Formula  Case  Functional  Remark  Result
α-cristobalite SiO<sub>2</sub>(101) surface with 4.9 single silanol groups per nm²  band of the rock of CH3 bonded to C (mixed with the rock of CH3 bonded to N; the highest in wavenumber of 3 such; 5 modes per cell) at the reacting site after the step O-H* + Hf(NEtMe)4 → O-Hf(NEtMe)3* + HNEtMe, 1.6 nm² surface cell  r2SCAN+rVV10  such values missed their lab check in r2SCAN+rVV10; the product may have lower forms  harmonic wavenumber of the band's lowest mode 1072 cm-1; harmonic wavenumber of the band's highest mode 1096 cm-1
amorphous-phase InGaZnO<sub>4</sub>  O atom (bonded to 1 In, 1 Ga and 2 Zn at 1.87 to 2.18 Å), sample 5, generated by quenching, no defect introduced  r2SCAN with semicore states  such values missed their lab check; a learned potential made the glass  quadrupole coupling C_Q of ¹⁷O -1.77 MHz